First-principles data

Calculations on the reaction Sc(Me-amd)Cp2(g) + 3 [AlCl3]2(g) + 8 H2(g) → Al3Sc(s) + Al(Me-amd)Cl2(g) + 2 AlCp(g) + 16 HCl(g) (Me-amd: N,N'-dimethylacetamidinate) with r²SCAN+rVV10//rev-vdW-DF2 (remark: this method missed its lab check, putting depositions too far uphill) yield a reaction energy (electronic) of 23.66 eV, a Gibbs free energy of reaction at 200 °C and 1 bar partial pressure of each gas of 18.42 eV, a Gibbs free energy of reaction at 300 °C and 1 bar partial pressure of each gas of 17.35 eV and a Gibbs free energy of reaction at 400 °C and 1 bar partial pressure of each gas of 16.31 eV.
With optB88-vdW//rev-vdW-DF2, we obtain for the reaction Rh(acac)(CO)2* + O* → Rh(CH3C(O)CHC(CH2)O)(CO)2* + OH* on Rh(100) (acac: acetylacetonate) (remark: the same calculation in rev-vdW-DF2 missed its lab check) an activation energy relative to the separately adsorbed reactants of 0.99 eV.
With HSE06+D3(BJ)//r²SCAN+rVV10, we obtain for Co_6 on β-Si3N4(10-10) (4.5 NH2 nm⁻² and 4.5 NH nm⁻²) (best structure from the search, no reaction with the substrate) (remark: the same calculation in r2SCAN+rVV10 missed its lab check; an atom lies within the surface) an E_b = (E_slab + n E_atom − E_cluster/slab)/n of 2.06 eV and a fragmentation energy, N → 4 + 2 atoms, both fragments adsorbed of 1.38 eV.
With PBEsol, we obtain for interstitial N next to a vacancy of Ru in Ru [P63/mmc] (remark: not checked against measurements) a relative formation energy of N (most stable site = 0) of 1.72 eV.
With harmonic transition-state theory on optB88-vdW//rev-vdW-DF2, we obtain for *HCOOH → *HCOO + *H on CO*-precovered Ir(111), 3.9 CO* nm⁻² (lateral cell area: 1.03 nm²) (remark: the same calculation in rev-vdW-DF2 missed its lab check on clean surfaces' barriers) a log10 of the rate constant of the forward reaction in s⁻¹ at 200 °C of 9.6, a log10 of the rate constant of the forward reaction in s⁻¹ at 300 °C of 10.2, a log10 of the rate constant of the forward reaction in s⁻¹ at 400 °C of 10.6 and a 300 °C reverse rate constant per site at unit coverages, log10(k/s⁻¹) of 6.3.
Calculations on a pair made of substitutional nitrogen on the oxygen site and substitutional nitrogen on the oxygen site (N_{O}–N_{O}) in ordered Hf0.5Zr0.5O2 [Pc, monoclinic] (ordered phase of the alloy, minimum-energy defect configuration at each q) with HSE06 (remark: the spin is unsure; its two charges lie on unlike sites or axes; not checked against measurements) yield a (2+/+) thermodynamic transition level above the valence band edge of 2.33 eV, a pressure coefficient of the (+2/+1) charge transition level with respect to the valence band edge of -14 meV/GPa and a pressure dependence of the (+2/+1) level depth below E_C, d(E_C − E_T)/dP of 25 meV/GPa.
With PBE0-D3(BJ)//ωB97X-D3(BJ), we obtain for WCl5 + GeH3 → WCl4 + GeH3Cl (abstraction, gas phase) (remark: the same calculation in ωB97M-V missed its lab check on transition metals' reaction enthalpies; strong spin-orbit coupling is left out) a 298 K reaction enthalpy of -147.5 kJ mol⁻¹.
With HSE06+rVV10 on r²SCAN+rVV10 geometries, we obtain for single V atom on freestanding 1T-ZrS2 monolayer with two S vacancies at nearest sites on opposite faces (remark: not checked against measurements; the empty opening is metastable; assumes that the spin changes freely) a through-plane migration barrier across the sheet from the landing site of 1.15 eV.